Simulation summary

formula; space group; system; theory; remark; result
WMoC; Pna2₁; -; PBE; -; density of states within about 0.4 eV of the Fermi energy 0.534 states/eV per atom
Te₂MoO₉; P4/mmm; external pressure of 7.5 GPa; PBE; -; density of states within about 0.4 eV of the Fermi energy 0.149 states/eV per atom
ZrTi7Si8; Pmmm; -; PBEsol; -; density of states within about 0.4 eV of the Fermi energy 0.568 states/eV per atom
Si₈C₇Ge; Pm; under uniaxial strain of +0.75% in the [001] direction; r²SCAN; -; density of states within about 0.4 eV of the Fermi energy 0.074 states/eV per atom
Nb₆CP₅; P2/m; external pressure of 3 GPa; PBEsol; -; density of states within about 0.4 eV of the Fermi energy 0.568 states/eV per atom
Fe₉CoPd₂; P4/mmm; -; r²SCAN; -; "density of states within about 0.4 eV of the Fermi energy 0.579 states/eV per atom; spin polarization around the Fermi energy -57.17 %; maximum local spin moment 3.019 Bohr magnetons"
SrBiNO₂; I4/mcm; -; PBEsol; doubtful; density of states within about 0.4 eV of the Fermi energy 0.342 states/eV per atom
TiCrN2; P-3m1; -1% biaxial strain in the (0001) plane; PBEsol; -; "density of states within about 0.4 eV of the Fermi energy 0.637 states/eV per atom; spin polarization around the Fermi energy 34.64 %; maximum local spin moment 2.178 Bohr magnetons; elastic strain energy 3.124 meV atom⁻¹; mean biaxial stress (tension positive) -5.107 GPa"
Ti₂GeSi₃; C222; -; LDA; -; density of states within about 0.4 eV of the Fermi energy 0.368 states/eV per atom
Hf2CN; C2/m; C2/m order; r²SCAN; -; density of states within about 0.4 eV of the Fermi energy 0.270 states/eV per atom
TaWMo₂Se₈; Pmm2; (010) in-plane biaxial strain of +2.25%; PBE+D3(BJ); -; "density of states within about 0.4 eV of the Fermi energy 0.249 states/eV per atom; elastic strain energy 13.06 meV atom⁻¹; mean biaxial stress (tension positive) 4.562 GPa"
NaY₂Zn₈In; Pmm2; -; PBE; -; density of states within about 0.4 eV of the Fermi energy 0.503 states/eV per atom
Pd₃NiSi₈; Pmmm; -; PBE; -; density of states within about 0.4 eV of the Fermi energy 0.322 states/eV per atom
HfTi₂C₃; C2/m; uniaxial [100] strain of +2%, laterally clamped; PBEsol; doubtful: the k-mesh, or the interpolation on it, may be too coarse; density of states within about 0.4 eV of the Fermi energy 0.165 states/eV per atom
MoReS₄; P3̄m1; -; rev-vdW-DF2; -; density of states within about 0.4 eV of the Fermi energy 0.469 states/eV per atom
Hf3Zr3Al6C10; P-3m1; -3% uniaxial strain along [0001]; PBE+rVV10L; -; density of states within about 0.4 eV of the Fermi energy 0.093 states/eV per atom
Al₃B₅N₈; P3m1; external pressure of 3 GPa; rVV10; -; density of states within about 0.4 eV of the Fermi energy 0.176 states/eV per atom
LiTi₈O₁₃; R3̄; external pressure of 2 GPa; GFN1-xTB (tight binding); -; density of states within about 0.4 eV of the Fermi energy 0.976 states/eV per atom
sigma-Ta2Al; P42/mnm; at 7.5 GPa; PBE; -; density of states within about 0.4 eV of the Fermi energy 0.613 states/eV per atom
TiV₂NbSi₈; Pmm2; (001) in-plane biaxial strain of -1%; PBE; -; "density of states within about 0.4 eV of the Fermi energy 0.518 states/eV per atom; elastic strain energy 2.743 meV atom⁻¹; mean biaxial stress (tension positive) -3.328 GPa"
Co₃NiSi₄; P2₁; (100) in-plane biaxial strain of +1.5%; r²SCAN; doubtful: the average over energy may be far from the value at the Fermi level itself, and can even change the other way; density of states within about 0.4 eV of the Fermi energy 0.364 states/eV per atom
Ta₂Mo₂SeTe₇; Pm; +2.25% biaxial strain parallel to (001), zero out-of-plane strain; LDA; -; density of states within about 0.4 eV of the Fermi energy 0.505 states/eV per atom
TaSnSe₄; P3̄m1; -; LDA; doubtful; density of states within about 0.4 eV of the Fermi energy 0.564 states/eV per atom
ZrNb₇N₈; C2/m; -; PBE; -; density of states within about 0.4 eV of the Fermi energy 0.378 states/eV per atom
NbWMo₂Se₈; Pmm2; -; LDA; doubtful; density of states within about 0.4 eV of the Fermi energy 0.282 states/eV per atom
La2MgIn9; P-3m1; +3% biaxial strain in the (0001) plane, other dimensions held; PBE; -; "density of states within about 0.4 eV of the Fermi energy 0.574 states/eV per atom; elastic strain energy 16.02 meV atom⁻¹; mean biaxial stress (tension positive) 2.857 GPa"
Fe₃SSe₂; P6̄m2; uniaxial [11̄00] strain of -2.4%, laterally clamped; PBE; -; "density of states within about 0.4 eV of the Fermi energy 1.060 states/eV per atom; spin polarization around the Fermi energy -34.30 %; maximum local spin moment 2.721 Bohr magnetons; elastic strain energy 1.867 meV atom⁻¹; axial stress under uniaxial loading (tensile positive) -1.692 GPa"
LiCu3In2; P-3m1; -; PBE; -; density of states within about 0.4 eV of the Fermi energy 0.374 states/eV per atom
Sc₂Ta₂Al₃GaSi₄; C2; (001) in-plane biaxial strain of -3%; r²SCAN; -; density of states within about 0.4 eV of the Fermi energy 0.587 states/eV per atom
Au₅In; Pmm2; -; MS2; -; density of states within about 0.4 eV of the Fermi energy 0.302 states/eV per atom
BiTaPI; P3m1; -; LDA; -; density of states within about 0.4 eV of the Fermi energy 0.687 states/eV per atom
TaNb₅As₂P₄; Imm2; -; PBEsol; -; density of states within about 0.4 eV of the Fermi energy 0.264 states/eV per atom